Calculated properties

HSE06 predicts that a near-interface V_O–F defect in the m-HfO₂(001)/a-SiO₂ stack (1.5 Å inside the m-HfO₂ layer, measured from interface 1) (remark: one site in one model; a metastable level; this method missed its lab check) has a thermodynamic transition level ε(+1/0) referenced to the valence band maximum of monoclinic HfO₂ of 5.14 eV and a thermodynamic transition level ε(0/-1) referenced to the valence band maximum of monoclinic HfO₂ of 4.70 eV.